crystal, system, theory, remark, nuclear quadrupole coupling constant C_Q of ¹⁷O [MHz]
amorphous InGaZnO₄, "O atom (bonded to 2 In and 2 Zn at 2.00 to 2.18 Å), quenched, defect-free, sample ID 7", HSE06 on r2SCAN geometries, "such values missed their lab check; a learned potential made the glass; the sign means little, as η is near 1", 3.66